DFT results

| Compound | Space group | Functional | Result | experimental value |
|---|---|---|---|---|
| Al3MgGeN5 | P-42_1m | r²SCAN | ρ_calc 3.77 g/cc; signed distance to the hull of all other phases (positive above) 41 meV atom⁻¹; cohesive energy per atom 5.26 eV per atom | - |
| MgV2Se4 | C2/c | r2SCAN+rVV10 | ρ_calc 5.09 g/cc; signed distance to the hull of all other phases (positive above) 56 meV atom⁻¹; cohesive energy per atom 4.30 eV per atom; DOS(EF) 0.31 per eV per atom | - |
| Hf3O4H4 | P2_1/m | r²SCAN | ρ_calc 10.28 g/cc; signed distance to the hull of all other phases (positive above) -3 meV atom⁻¹; cohesive energy per atom 5.84 eV per atom; DOS(EF) 0.01 per eV per atom | - |
| Ag4RuO5 | P-1 | r²SCAN | ρ_calc 7.38 g/cc; signed distance to the hull of all other phases (positive above) 17 meV atom⁻¹; cohesive energy per atom 3.66 eV per atom; DOS(EF) 0.06 per eV per atom | - |
| Bi2Ag4Mg | P-3 | r2SCAN+rVV10 | ρ_calc 9.04 g/cc; signed distance to the hull of all other phases (positive above) 55 meV atom⁻¹; cohesive energy per atom 2.82 eV per atom; DOS(EF) 0.29 per eV per atom | - |
| CoMgCuO3 | P4/nmm | r2SCAN+U | ρ_calc 5.70 g/cc; signed distance to the hull of all other phases (positive above) 78 meV atom⁻¹; DOS(EF) 0.14 per eV per atom | - |
| HgPt | P6/mmm | r²SCAN | ρ_calc 15.83 g/cc; cohesive energy per atom 3.19 eV per atom; DOS(EF) 0.548 per eV per atom | - |
| AlNiSrSi2 | P4/nmm | r²SCAN | ρ_calc 4.32 g/cc; cohesive energy per atom 4.36 eV per atom; DOS(EF) 0.339 per eV per atom | - |
| Y7Ge | P6_3/mmc | r²SCAN | ρ_calc 4.50 g/cc; signed distance to the hull of all other phases (positive above) 154 meV atom⁻¹; cohesive energy per atom 4.24 eV per atom; DOS(EF) 0.84 per eV per atom | - |
| WZrO4 | P2/c | r²SCAN | ρ_calc 7.80 g/cc; signed distance to the hull of all other phases (positive above) 213 meV atom⁻¹; cohesive energy per atom 6.88 eV per atom | - |
| Ni2Y2S5 | R3 | r2SCAN+rVV10 | ρ_calc 4.11 g/cc; signed distance to the hull of all other phases (positive above) 61 meV atom⁻¹; cohesive energy per atom 5.28 eV per atom; DOS(EF) 0.10 per eV per atom | - |
| Sc4YN5 | C2/m | r²SCAN | ρ_calc 4.67 g/cc; signed distance to the hull of all other phases (positive above) 41 meV atom⁻¹; cohesive energy per atom 6.51 eV per atom | - |
| Mo9Si | P2/m | r²SCAN | ρ_calc 9.61 g/cc; signed distance to the hull of all other phases (positive above) 118 meV atom⁻¹; cohesive energy per atom 5.55 eV per atom; DOS(EF) 0.73 per eV per atom | - |
| CdAlGeAs3 | Pc | r2SCAN+rVV10 | ρ_calc 5.01 g/cc; signed distance to the hull of all other phases (positive above) 15 meV atom⁻¹; cohesive energy per atom 3.33 eV per atom | - |
| Si2As2O7 | P-3 | r2SCAN+rVV10 | ρ_calc 3.02 g/cc; cohesive energy per atom 5.42 eV per atom | - |
| Ir2MoO7 | P21/c | r2SCAN+rVV10 | ρ_calc 8.88 g/cc; signed distance to the hull of all other phases (positive above) 29 meV atom⁻¹ | - |
| Mn2CoO5 | Cc | r2SCAN+U | ρ_calc 5.33 g/cc; signed distance to the hull of all other phases (positive above) 53 meV atom⁻¹ | - |
| TiCuS2 | Fdd2 | r2SCAN+rVV10 | ρ_calc 4.50 g/cc; signed distance to the hull of all other phases (positive above) 137 meV atom⁻¹; cohesive energy per atom 4.87 eV per atom; DOS(EF) 0.18 per eV per atom | - |
| WOI2 | Pmmn | r2SCAN+rVV10 | ρ_calc 6.63 g/cc; signed distance to the hull of all other phases (positive above) 61 meV atom⁻¹; cohesive energy per atom 4.41 eV per atom | - |
| K3SrF5 | Cmc21 | r²SCAN | ρ_calc 3.23 g/cc; signed distance to the hull of all other phases (positive above) 25 meV atom⁻¹; cohesive energy per atom 4.31 eV per atom | - |
| Hf2GeN4 | Pnma | r²SCAN | ρ_calc 9.24 g/cc; signed distance to the hull of all other phases (positive above) 21 meV atom⁻¹; cohesive energy per atom 6.39 eV per atom | - |
| ZrSi2S6 | P2_1/c | r2SCAN+rVV10 | ρ_calc 2.72 g/cc; signed distance to the hull of all other phases (positive above) 12 meV atom⁻¹; cohesive energy per atom 4.87 eV per atom | - |
| AlN | Fm-3m | GGA-PBEsol | ρ_calc 4.11 g/cc; signed distance to the hull of all other phases (positive above) 103 meV atom⁻¹ | AlN (P63mc): density 3.3 g/cm³ (ceramic, 99% purity) |
| W2SnZrN6 | P-3 | r2SCAN+rVV10 | ρ_calc 7.13 g/cc; signed distance to the hull of all other phases (positive above) 119 meV atom⁻¹; cohesive energy per atom 6.14 eV per atom; DOS(EF) 0.20 per eV per atom | - |
| GaRuO4 | Cmmm | r²SCAN | ρ_calc 6.24 g/cc; signed distance to the hull of all other phases (positive above) 22 meV atom⁻¹; cohesive energy per atom 4.87 eV per atom; DOS(EF) 0.11 per eV per atom | - |
| NiIn2Sb3 | C2/c | r²SCAN | ρ_calc 7.27 g/cc; signed distance to the hull of all other phases (positive above) 127 meV atom⁻¹; cohesive energy per atom 2.97 eV per atom; DOS(EF) 0.10 per eV per atom | - |
| Al2GaBN4 | P2_1 | r²SCAN | ρ_calc 3.94 g/cc; signed distance to the hull of all other phases (positive above) 86 meV atom⁻¹; cohesive energy per atom 5.66 eV per atom | - |
| Mo3FeO6 | Pc | r2SCAN+U | ρ_calc 6.28 g/cc; signed distance to the hull of all other phases (positive above) 19 meV atom⁻¹ | - |
| CuCo2FeO5 | P21/m | r2SCAN+U | ρ_calc 6.01 g/cc; signed distance to the hull of all other phases (positive above) 82 meV atom⁻¹ | - |
| Ni4PbTl3O14 | Pmma | r²SCAN | ρ_calc 9.01 g/cc; signed distance to the hull of all other phases (positive above) 19 meV atom⁻¹; cohesive energy per atom 3.94 eV per atom; DOS(EF) 0.16 per eV per atom | - |
| SrNiP2O7 | P21/c | r2SCAN+U | ρ_calc 3.85 g/cc; signed distance to the hull of all other phases (positive above) 3 meV atom⁻¹ | - |
| ZnCoO2 | P3m1 | r2SCAN+U | ρ_calc 5.46 g/cc; signed distance to the hull of all other phases (positive above) 3 meV atom⁻¹ | - |